DFT results

We ran r2SCAN+rVV10 with HSE06 band edges on YOBr on Bi2Te3 (remark: this method failed a lab check: barrier for holes) and found that its Ev(Bi2Te3) - Ev(YOBr) is 2.43 eV.
We ran HSE06+SOC on GaAs0.1875Sb0.8125/GaSb on InAs(001) and found that its Ec(GaSb) - Ec(GaAs0.1875Sb0.8125) is 0.245 eV, its Ev(GaAs0.1875Sb0.8125) - Ev(GaSb) is -0.0565 eV, its calculated bandgap of GaAs0.1875Sb0.8125 is 0.422 eV and its calculated bandgap of GaSb is 0.610 eV.
We ran r²SCAN on rhombohedral Ti3VC4 (R-3m) and found that its net magnetization is 0.00 Bohr magnetons per atom.
When a film of cubic Ag2O (100) on TiO2 (100) [P42/mnm] is calculated with r2SCAN+rVV10, the separation work is 1.38 J/m², the shortest nearest-neighbour distance across the interface is 1.81 Å and the interface dipole is -1.86 eV.
We ran r2SCAN+rVV10 on a film of cubic Ag (111) on trigonal Pd3P2S8 (0001) and found that its shortest nearest-neighbour distance across the interface is 2.52 Å and its interface dipole is -0.489 eV.
We ran r²SCAN on WAlSi (P3212) and found that its cell volume per atom is 14.2 A^3/atom.
When a film of rhombohedral RbYS2 (0001) on rhombohedral Al2O3 (0001) is calculated with r2SCAN+rVV10, the separation work is 0.481 J/m², the shortest nearest-neighbour distance across the interface is 2.50 Å and the interface dipole is -2.72 eV.
We ran r2SCAN+rVV10 with HSE06 band edges on Pmc21 InGaN2(100) [wurtzite (11-20)] on Fm-3m CaS(100) and found that its Ev(InGaN2) - Ev(CaS) is 0.749 eV and its Ec(InGaN2) - Ec(CaS) is -1.05 eV.